Computed values

An In atom (with a share of the trapped electrons; neighbours O at 2.06, 2.10, 2.20 and 2.35 Å; nearest metal Ga at 2.63 Å; 2.16 Å from the defect) at an O vacancy (charge 0; the missing O was bonded to 1 In and 2 Ga; nearest metals Ga at 1.9 Å, In at 2.2 Å, Ga at 3.0 Å, In at 3.0 Å and Zn at 3.5 Å) in a-InGaZnO4 was studied in LAK ΔSCF on r2SCAN geometries (remark: not checked against measurements; a learned potential made the glass; includes a lasting rearrangement of the glass), where its core-level In 3d binding-energy shift (relative to its element's mean in the defect-free film) equals -0.43 eV.